1. 4H-silicon carbide [No. 186], tantalum substituting for silicon, 4H polytype, quasi-cubic (k) Si site, charge +1, no free-carrier scattering, 1e20 defects/cm³: HSE06 (partly with r2SCAN force constants) + T-matrix and Boltzmann transport (remark: the same calculation in r2SCAN missed its lab check on dopants that give free carriers; from a small supercell, whose images affect the defect strongly) mean phonon-defect scattering rate from the mass change alone (2 THz) 3.3 ns⁻¹, mean phonon-defect scattering rate from the mass change alone (3 THz) 38 ns⁻¹, mean phonon-defect scattering rate from the mass change alone (4 THz) 540 ns⁻¹, mean phonon-defect scattering rate from the mass change alone (6 THz) 140 ns⁻¹, mean phonon-defect scattering rate from the mass change alone (8 THz) 63 ns⁻¹, mean phonon-defect scattering rate from the mass change alone (12 THz) 68 ns⁻¹
2. beta-gallium(III) oxide [No. 12], aluminum substituting for gallium, tetrahedral Ga site, neutral, 1e20 defects/cm³: r2SCAN + T-matrix and Boltzmann transport (remark: this method missed its lab check; the longest shear waves are probably too slow) mean phonon-defect scattering rate from the mass change alone (1 THz) 0.029 ns⁻¹
3. ZnInGaO4 [R3m], Na on Zn's site, ordered model, charge -1, no free-carrier scattering, 1e20 defects/cm³: r2SCAN + T-matrix and Boltzmann transport (remark: this method missed its lab check on dopants that give free carriers; the change in the bonds probably reaches beyond the atoms calculated; the real, disordered material conducts heat much less well) mean phonon-defect scattering rate from the mass change alone (0.5 THz) 0.0021 ns⁻¹, mean phonon-defect scattering rate from the mass change alone (1 THz) 0.034 ns⁻¹, mean phonon-defect scattering rate from the mass change alone (1.5 THz) 0.18 ns⁻¹, mean phonon-defect scattering rate from the mass change alone (2 THz) 0.64 ns⁻¹, mean phonon-defect scattering rate from the mass change alone (3 THz) 7.4 ns⁻¹, mean phonon-defect scattering rate from the mass change alone (4 THz) 20 ns⁻¹
4. α-aluminum oxide [No. 167], barium substituting for aluminum, charge -1, Ba relaxed off the site, no free-carrier scattering, 1e20 defects/cm³: HSE06 (partly with r2SCAN force constants) + T-matrix and Boltzmann transport (remark: the same calculation in r2SCAN missed its lab check on dopants that give free carriers) mean phonon-defect scattering rate from the mass change alone (2 THz) 1.8 ns⁻¹, mean phonon-defect scattering rate from the mass change alone (3 THz) 19 ns⁻¹, mean phonon-defect scattering rate from the mass change alone (4 THz) 220 ns⁻¹, mean phonon-defect scattering rate from the mass change alone (6 THz) 120 ns⁻¹, mean phonon-defect scattering rate from the mass change alone (8 THz) 73 ns⁻¹, mean phonon-defect scattering rate from the mass change alone (12 THz) 42 ns⁻¹